Computed values

Calculations on In₃GaS₂Te₄ in P1 with hybrid DFT (HSE06) (remark: doubtful: it includes the strain energy of another functional's geometry) yield a formation energy referenced to the Cc phases of Ga₂STe₂ and In₂STe₂ of 1.597 meV per atom.